Fe<sub>4</sub>Mn<sub>5</sub>O<sub>12</sub> in #2 was studied in r2SCAN+U, where its calculated band gap equals 0.9 eV.
Within DFT (r2SCAN), Ti6PdHg in Pm-3 is found to have a calculated band gap of 0.0 eV.
rock-salt BaS in #225 was studied in DFT (r2SCAN), where its calculated band gap equals 2.5 eV. In experiments on it, the band gap is 4.0 eV.
Within HSE06 with spin-orbit coupling, TaRb<sub>3</sub>Te<sub>3</sub>Se in #160 is found to have a calculated band gap of 2.0 eV.
Within hybrid DFT (HSE06), CrNa<sub>2</sub>F<sub>4</sub> in #14 is found to have a calculated band gap of 3.6 eV.
ZnCd<sub>7</sub>Te<sub>8</sub> in #216 was studied in G0W0 with spin-orbit coupling, where its calculated band gap equals 1.5 eV.
Ba<sub>3</sub>Nb<sub>2</sub>O<sub>18</sub>P<sub>4</sub> in #2 was studied in hybrid DFT (HSE06), where its calculated band gap equals 5.0 eV.
CrNi<sub>2</sub>S<sub>4</sub> in #8 was studied in DFT (r2SCAN), where its calculated band gap equals 0.0 eV.
Within GW (G0W0 from HSE06), Mo<sub>3</sub>BaO<sub>10</sub> in #14 is found to have a calculated band gap of 4.6 eV.
Sc<sub>4</sub>Sr<sub>3</sub>O<sub>9</sub> in #146 was studied in DD-r2SCANH with spin-orbit coupling, where its calculated band gap equals 6.0 eV.
Ca<sub>3</sub>AsN in #221 was studied in G0W0 with spin-orbit coupling, where its calculated band gap equals 1.9 eV.
Within hybrid DFT (HSE06), scheelite-type BaWO4 in I41/a is found to have a calculated band gap of 6.4 eV.